Simulation summary

We ran LAK on r²SCAN geometries on a Ga atom (bonded to 4 O; 3.92 Å from the defect) at an O vacancy holding one H (charge +1; as H on metal; the missing O was bonded to 2 In and 2 Zn; nearest metals In at 2.0 Å, Zn at 2.2 Å, In at 2.2 Å, Zn at 2.3 Å and Ga at 3.4 Å) in InGaZnO4 (amorphous, low density, 5.24 g/cm³) (remark: such values missed their lab check; a learned potential made the glass) and found that its gallium-71 quadrupolar coupling C_Q is 19.1 MHz.